Compound & Space group & Method & Remark & Hole mass (harmonic mean over directions) [m_e] \\
\hline
tetragonal Ga$_2$GeSe & I$\bar{4}$2d & r2SCAN & doubtful & 0.132 \\